Compound; Symmetry; Method; Onset of direct absorption at 1 per μm [eV]; Calculated onset above band gap [eV]; Onset of direct absorption at 10 per μm [eV]; Direct absorption at 589 nm [per μm]; Efficiency of an ideal solar cell 0.5 μm thick by direct absorption [%]
CaLaGa3OS6; No. 4; r2SCAN shifted to the HSE06 gap; 4.05; 0.24; 4.43; 0.00; 0.1
InGeO3; C2/c; r2SCAN shifted to the HSE06 gap; 2.99; 0.12; 3.29; 0.00; 4.7